Compound  Space group  Theory  Remark  Formation enthalpy [eV atom⁻¹]
L21 CrCo2In  -  PBEsol  -  0.2
HgZn3S3Se  R3m  PBEsol  -  -0.6
Pd4Zn2InSn  P4/mmm  GAM  -  -0.6
GeSi4C  Cm, #8  r²SCAN  -  0.2
Sr2PtH4  I4/mmm, #139  LAK  -  -0.8
In3NbS4  I-43m, #217  PET-OMAD-S (machine-learned potential)  -  -0.5
GaAl2N2P  P3m1, #156  SevenNet-l3i5 (machine-learned potential)  -  -0.6
KAuS2  P4/mbm, #127  SevenNet-0 (machine-learned potential)  -  -0.6
IrAg2CuAl4  P3m1  PBEsol  -  -0.3
Cu2MnTiS2Se2  Fmm2, #42  r2SCAN+rVV10  not the ground state  -0.9
Ga6N5As  P31m, #157  SevenNet-0+D3(BJ) (machine-learned potential)  -  -0.3
SrMgZn2F8  Cmmm, #65  r²SCAN  -  -3.2
In2Al4P3As3  P3m1, #156  LDA  -  -0.4
Ba3NAs  P6_3/mmc, #194  PBEsol  -  -0.9
EuPtAgGe2  I-4m2, #119  PBEsol  not the ground state  -0.6
TaNbWRu3  Pm, #6  LAK  doubtful: it includes the strain energy of another functional's geometry  -0.2